First-principles data

Formula	Symmetry	Functional	Result
Pd3Sn	Pmmn	r²SCAN	Pd 4d contribution to N(EF) in states per eV per Pd atom 0.27; Sn 5s contribution to N(EF) in states per eV per Sn atom 0.072; Sn 5p contribution to N(EF) in states per eV per Sn atom 0.39
C16H10N2O3	P-1	r2SCAN+rVV10	nitrogen 2p occupation number per atom 3.2; VBM-referenced center of mass of the occupied N 2p partial DOS -4.85 eV
Cl3Cs3O8S2Sn2	C2/m	r²SCAN	avg. Bader vol. (Cs) 37.6 Å³; avg. Bader vol. (Sn) 26.1 Å³; avg. Bader vol. (S) 3.6 Å³; avg. Bader vol. (Cl) 35.0 Å³; avg. Bader vol. (O) 17.1 Å³
NNiTi2	Cmcm	r²SCAN	wavelength of the reflectance dip 660 nm; dip reflectance 51 %